First-principles data

We ran HSE06 hybrid DFT on Ir2SrO4 (space group Pnma) and found that its calculated minimum direct band gap is 2.50 eV.
We ran r2SCAN meta-GGA on a (10-11)-oriented PbSr3O4 surface (space group R3m) and found that its surface energy γ is 0.58 J/m^2.